First-principles data

[DFT (LDA)] Sr2TiRuO6 in P4/mmm: density of states within about 0.2 eV of the Fermi level = 0.380 states/eV per atom
[DFT-PBE] HfZrNi6B in P4mm: energy of formation = -0.47 eV per atom
[MACE-MPA-0 (machine-learned potential)] SiGe in P21/m, no. 11, (001) biaxial strain, ε = +1%: volume = 22.0 Å³ per atom
[MACE-MPA-0 (machine-learned potential)] hexagonal close-packed Na: elastic constant C44 = 2.67 GPa
[DFT-PBEsol] SnPtTe4 in P2/m, -1.2% uniaxial strain along [010]: density of states within about 0.2 eV of the Fermi level = 0.381 states/eV per atom, energy relative to the unstrained cell = 0.969 meV/atom, uniaxial stress, positive in tension = -0.889 GPa
[WC] NbTaN2 in Pmmn, no. 59: density of states within about 0.2 eV of the Fermi level = 0.424 states/eV per atom
[DFT-PBEsol] In8O8STe3 in P4/mmm, no. 123: volume = 16.9 Å³ per atom
[DFT (r2SCAN)] SiSn in I-4m2, no. 119, at 2 GPa: lattice constant a = 5.280 Å, lattice constant c = 3.013 Å, density = 5.805 g/cm³, mean distance to the nearest neighbour = 2.745 Å, shortest distance from Si to its first shell of neighbours = 2.745 Å, longest distance from Si to its first shell of neighbours = 3.013 Å
[WC] WO3 in Pm-3m, -1.6% uniaxial strain along [001]: lowest optical phonon at the zone centre (negative if imaginary) = -270.8 cm⁻¹
[DFT-PBE] Ga3NAs2 in I-4m2, no. 119: volume = 19.2 Å³ per atom
[DFT-PBE] Cu2RbKO3 in R-3m, no. 166, at 3 GPa: volume = 21.5 Å³ per atom
[revPBE] V3ZrSi2Ge2 in Pm, no. 6, lattice parameters set to ZrTi3Si2Ge2 values: net moment = 0.31 μB per atom
[PET-OMAD-S (machine-learned potential)] GaNi2As in Pmn21, no. 31, uniaxially strained by +2% along [010]: volume = 13.3 Å³ per atom
[DFT-PBEsol] rock-salt InN in Fm-3m, started as Pmmn: density of states within about 0.4 eV of the Fermi level = 0.047 states/eV per atom
[PBE+U] Ni4Li3O4F3 in I4/mmm, no. 139: lattice constant a = 2.949 Å, lattice constant c = 29.03 Å
[DFT (r2SCAN)] HfSi5N8 in Pm, no. 6: volume = 11.4 Å³ per atom
[DFT-PBE] PdSe in P42/m, no. 84: lattice constant a = 6.838 Å, lattice constant c = 7.009 Å, density = 7.513 g/cm³, mean distance to the nearest neighbour = 2.469 Å, shortest distance from Pd to its first shell of neighbours = 2.460 Å, longest distance from Pd to its first shell of neighbours = 2.493 Å [experiment: a = 6.73, c = 6.91 Å (B34), density = 7.8 g/cm³]
[PBE0@PBE] In2PAs in P-4m2, no. 115: calculated smallest direct gap = 1.410 eV
[DFT-PBE] CuAu-I ordered InGaAs2 in P-4m2: lowest optical phonon at the zone centre (negative if imaginary) = 59.63 cm⁻¹
[DFT (r2SCAN)] rutile-type BeF2 in P42/mnm, no. 136: energy relative to the P3121 structure = 248.5 meV/atom
[DFT-PBEsol] cubic FeBaO3 in Pm-3m, no. 221, (001) biaxial strain, ε = -1%: calculated band gap = 0.00 eV
[optB88-vdW] rhombohedral Al4C3: calculated smallest direct gap = 2.112 eV
[DFT-PBEsol] CoPtO2 in R-3m, no. 166: volume = 10.1 Å³ per atom
[r²SCAN0] Nb2KCsO6 in P4/mmm, no. 123: calculated smallest direct gap = 3.565 eV
[PBE+D3(BJ)] MoTaSe4 in P-6m2, no. 187, (0001) biaxial strain, ε = +1%: density of states within about 0.2 eV of the Fermi level = 0.428 states/eV per atom, energy relative to the unstrained cell = 2.489 meV/atom, mean in-plane stress, positive in tension = 2.025 GPa
[hybrid DFT (HSE06)] FeNaK3Cl6 in R-3m, no. 166: net moment = 0.36 μB per atom
[PET-OMat-S (machine-learned potential)] CuPt-ordered In2SbAs, +2.4% biaxial (0001) strain at constant perpendicular cell length: energy relative to the unstrained cell = 11.75 meV/atom, mean in-plane stress, positive in tension = 2.190 GPa
[EAM (force field)] Co2Mo in Fd-3m, no. 227, uniaxial [001] strain of +1.5%, laterally clamped: energy relative to the unstrained cell = 2.223 meV/atom, uniaxial stress, positive in tension = 3.614 GPa
[DFT-PBEsol] Zr2CaBaO6 in Pm, no. 6: mean distance from the Zr site to its 6 nearest neighbours = 2.090 Å
[DFT-PBE] PbSi7C4Ge4 in P3m1, no. 156 (remark: doubtful: it includes the strain energy of another functional's geometry): energy of formation = 0.46 eV per atom
[DFT-PBEsol] BO2N in Pmm2 (remark: doubtful): lattice constant c = 5.769 Å
[PET-OMat-S (machine-learned potential)] RhAl in R-3m: bulk modulus = 167 GPa